Calculated properties

Formula, Space group, System, Theory, me* [m0]
MgCdS2, P3m1, +1% biaxial strain parallel to (10-10), PBEsol, 0.19